formula & symmetry & system & method & remark & result \\
\hline
amorphous SiO$_2$ surface with 4.1 OH nm⁻² & - & etch step (*O)3SiF + HF(g) + H2O(g) → (*O)2SiF2 + *OH + H2O(g) (HF breaking the Si-O back bond, with H2O as the proton's relay), site with one Si atom initially bonded to one F (1.59 Å) and three O (1.60, 1.62, 1.63 Å), 1.45 nm² surface cell & transition-state theory on ωB97M-V//r2SCAN+rVV10 with a CCSD(T) cluster correction & r2SCAN+rVV10 missed its lab check on barriers; a higher saddle may lie on the way; one patch of a glass that a learned potential made; one site of one small amorphous model; the reference surface relaxed to a lower form; the surface is metastable, as it has a lower form & log10 of the rate constant (s⁻¹) from the adsorbed state at 25 °C -1.9; log10 of the rate constant (s⁻¹) from the adsorbed state at 250 °C 3.7; log10 of the rate constant (s⁻¹) from the adsorbed state at 600 °C 6.7 \\
gas-phase dissociation Ga(MeCp)Me → Ga(MeCp) + CH3 & - & - & r2SCAN-D4//ωB97X-D3(BJ) & not checked against measurements & D_0 0.30 eV \\
the reaction CH3C(CH)CH2* → CH3C(C)CH2* + H* on Al-terminated RuAl(100) & - & - & optB88-vdW//rev-vdW-DF2 & not checked against measurements & ΔE of reaction with adsorbates at infinite separation 0.49 eV \\
Li adatom on free-standing 1H-MoS$_2$ monolayer with a MoS_3 vacancy cut from the upper face, one Mo removed with three of its S neighbours & - & at the energy maximum along the penetration reaction coordinate & r2SCAN+rVV10 & - & h above the central plane of the sheet -0.75 Å; Li Bader charge 0.86 e; m$_{Hirshfeld}$(Li) 0.03 μ_B; total spin magnetic moment 1 μ_B; r$_{min}$(Li–S) 2.20 Å; r$_{min}$(Li–Mo) 2.96 Å \\
[Ru(CH$_2$N$_5$)(H$_2$O)$_5$]⁺ dissolved in water & - & octahedral, singlet, ligand bound by 1 ring N; ligand, in any protonation state: 5-aminotetrazolate & ωB97M-V/SMD//B3LYP-D4 with 12 explicit outer waters & - & Σq_IAO(outer H2O) 0.18 e \\
cyclo[C(CH$_3$)(NCH$_3$)N(CH$_3$)Si]* → SiC(CH$_3$)(NCH$_3$)$_2$* on Ru(10-11) & - & - & harmonic transition-state theory on r2SCAN+rVV10//rev-vdW-DF2 & the same calculation in rev-vdW-DF2 missed its lab check on barriers; only an estimate, as no saddle converged; further bonds break past the saddle & lg(k$_{rev}$/s⁻¹) at 300 °C -0.3 \\
Bi$_3$Se$_4$ & R-3m & r2SCAN-relaxed structure & HSE06 + Boltzmann transport with a constant mean free path & not checked against measurements; without dispersion, so weakly bound layers or chains may lie too far apart & Δρ$_⊥$/ρ$_0$ (orbital, averaged over three axes, Bλ = 100 T·nm) 2.1 %; Δρ$_⊥$/ρ$_0$ (orbital, averaged over three axes, Bλ = 1000 T·nm) 51 %; orbital LMR at B × MFP = 100 T nm (mean of three axes) 1.5 %; orbital LMR at B × MFP = 1000 T nm (mean of three axes) 31 % \\
Mo(110) surface with a 1/2 ML (2×1) oxygen overlayer in threefold sites & - & C atom (in C2H5Zn; bonded to 3 H and C) of reacted ZnEt2 (split into C2H5Zn (on Mo) and C2H5 (on Mo)), θ = 0.89 nm⁻² & RPBE ΔSCF on r2SCAN+rVV10 geometries & its lab check passed, but had no case like this; other products may be lower & C 1s binding energy (referenced to the Fermi level, calibrated to one measured line) 284.32 eV \\
interstitial Pt inside the layer in free-standing monolayer 1T-PtSe2 & - & - & rev-vdW-DF2 & the same atoms are lower as another defect; not checked against measurements & binding energy of the free neutral atom to the sheet (positive if bound) 3.16 eV \\
polar orthorhombic (Pca21) HfO2 with Al on 6.25% of the cation sites and compensating vacancies on 1.56% of the O sites & - & (001) film at +2% biaxial strain, one quasi-random Hf30Al2O63 cell, uniform polarization reversal with oxygen crossing the cation planes, through Pbcm & PBEsol & the same calculation in r2SCAN+rVV10 missed its lab check; real films switch at far lower fields & intrinsic coercive field from the maximum slope of the switching path, forward 19.9 MV/cm; E$_c$,int from the path's maximum slope, backward direction 16.9 MV/cm \\
oxygen vacancy (V_O) in low-density amorphous InGaZnO$_4$ (ρ = 5.24 g/cm³) & - & averaged across sites, E$_F$ at the CBM, relative to half the O$_2$ energy & r2SCAN & a learned potential made the glass; not checked against measurements & E^f (q = +2) 3.57 eV; E^f (q = 0) 3.60 eV \\
amorphous InGaZnO_x (In/Ga/Zn molar ratio 2/2/1) & - & O atom (bonded to 3 In and 1 Ga; to 2 In and 1 Ga without the defect; 2.68 Å from the defect) at interstitial H (charge -1; as H on metal; nearest metals Ga at 1.6 Å, In at 2.7 Å, Zn at 2.8 Å, In at 3.1 Å and Ga at 3.5 Å) & HSE06 on r2SCAN geometries & such values missed their lab check; a learned potential made the glass; usually not the lowest form at this charge; includes a lasting rearrangement of the glass & ¹⁷O quadrupole coupling constant (C_Q) 2.91 MHz \\
germanium (Ge) & Fd-3m & interstitial F at the 90° Shockley partial, Burgers vector 1/6⟨112⟩, line along ⟨110⟩, glide plane (111), core structure: glide set, with the double-period reconstruction, one defect per 16.1 Å of line & HSE06 on r2SCAN geometries & the same calculation in r2SCAN missed its lab check in Si; an electronic state is unsure & dislocation binding energy of the defect with charge -1, positive if attractive 0.63 eV \\
L12 scandium trialuminide & Pm-3m & rhenium substituting for scandium & r2SCAN & not checked against measurements & relaxation volume -12.0 Å3; slope of the defect formation energy versus biaxial strain in the (001) plane (tensile positive) 111 meV/%; formation energy change per unit tensile strain under [100] uniaxial stress 46 meV/% \\
a-Al$_2$O$_3$ with a surface OH coverage of 7.2 per nm² & - & reaction O-H* + SiH4 → O-SiH3* + H2, in-plane cell area 1.11 nm², pressure of the gas 10 Pa & transition-state theory on optB88-vdW//r2SCAN+rVV10 & r2SCAN+rVV10 missed its lab check on sticking probabilities; a higher saddle may lie on the way; an unconfirmed saddle; an upper limit; from a constrained structure, not a true saddle; includes a surface proton's move; one patch of a glass that a learned potential made; other bonds change too; the slab has a lower form & Arrhenius activation energy at 250 °C, relative to the adsorbed state 0.69 eV; log10[k(250 °C)/s⁻¹] for the adsorbed precursor state reacting 4.9 \\
monoclinic (P21/c) HfO$_2$ with Ta on 6.25% of cation sites and N on 3.12% of anion sites & - & 0 GPa, Hf$_{30}$Ta$_2$O$_{62}$N$_2$ quasirandom supercell, single configuration & r2SCAN+rVV10 & not checked against measurements & smallest pseudocubic lattice constant 5.085 Å; pseudocubic lattice parameter b$_{pc}$, with a$_{pc}$ ≤ b$_{pc}$ ≤ c$_{pc}$ 5.169 Å; long-axis lattice parameter of the pseudocubic cell 5.268 Å \\
planar-constrained hexagonal h-AlN with 16.7% of the cations replaced by Zn and 16.7% by Zr & - & 0 GPa, Al$_{32}$Zn$_8$Zr$_8$N$_{48}$ quasirandom supercell, single configuration & r2SCAN+rVV10 & not checked against measurements & energy relative to the wurtzite phase 167.9 meV per formula unit \\
c-elemental silicon & - & defect pair of chromium at an interstitial site and aluminum at a substitutional site, charge +1, spin 2, about Cs symmetry, nucleus: Cr with 1 Al at 2.48 Å and 9 Si at 2.53 to 2.83 Å, part of the defect and with the most spin & HSE06 & - & net spin within the atom's Voronoi cell 3.697 electrons; s-projected spin magnetization within the atom's PAW sphere 0.037 electrons; p contribution to the site's PAW-sphere spin magnetisation 0.038 electrons; atomic d spin population ρ$_d$ (PAW sphere) 3.460 electrons \\
Cl_O in amorphous In-Ga-Zn-O (In:Ga:Zn = 1:3:2) & - & where the host O had one 1.85 Å bond to Ga and two bonds to In of 2.09 and 2.09 Å & r2SCAN & a learned potential made the glass; not checked against measurements; one site in one model; in a larger cell the conduction band may take its electrons & (+1/-1) defect level below the bottom of the conduction band -0.48 eV \\
bare Cu(111) & - & reaction tBuCOOH → C5H9O2* + H* (by C-H scission; tBuCOOH = pivalic acid), 0.88 nm² cell & RPBE//r2SCAN+rVV10 & not checked against measurements & reaction energy before product desorption, relative to the separated reactants, with the surface annealed 1.84 eV \\
clean (100) surface of TiN & - & reaction RuCp2 → C10H9Ru* + H* (by C-H scission, with the H going to the surface's N; RuCp2 = bis(cyclopentadienyl)ruthenium) at a full inhibitor layer of butanal (bound by butanal → C4H7O* + ½ H2; 5.6 per nm²), lateral cell area: 1.78 nm² & optB88-vdW//r2SCAN+rVV10 & not checked against measurements; a spectator ligand has slipped on or left its metal; an unconfirmed saddle; the inhibitors move aside, over an unknown barrier & energy of the transition state with respect to the separated reactants 2.81 eV; activation energy from the adsorbed state 3.59 eV; ΔE$_{TS}$ = E$_{TS}$(with inhibitor) − E$_{TS}$(without inhibitor), best site on each surface 2.51 eV \\
an O vacancy with added NH near the interface of amorphous HfO2 on amorphous InGa3Zn2O8 & - & 0.2 Å into the amorphous HfO2 from interface 1 & HSE06 & one site in one model; the passivant doesn't stay bonded at the defect & total spin moment in charge state +2 0.00 μ_B \\
reaction 3 IrH(PF3)4(g) + 5 SiH4(g) → Ir3Si5(s) + 12 PF3(g) + 23/2 H2(g) & - & - & RPBE//rev-vdW-DF2 & this method missed its lab check, putting depositions too far uphill & reaction energy without zero-point or thermal corrections 0.35 eV; thermodynamic driving force as ΔG of reaction at 200 °C, each gas at 1 bar -10.81 eV; thermodynamic driving force as ΔG of reaction at 300 °C, each gas at 1 bar -12.88 eV; thermodynamic driving force as ΔG of reaction at 400 °C, each gas at 1 bar -14.96 eV \\
CF$_2$ adsorbed on aminated monoclinic HfO$_2$ (001) with surface densities of 3.8 bridging NH$_2$ and 3.8 bridging OH per nm² & - & associative (non-dissociative) adsorption at 0.95 nm⁻² & r2SCAN+rVV10 & not checked against measurements; the surface is metastable, as it has a lower form; at best metastable, as a reacted form is lower in r2SCAN+rVV10; a bond of the surface opens & adsorption energy, defined as E(adsorbate/surface) − E(surface) − E(free adsorbate) -1.50 eV \\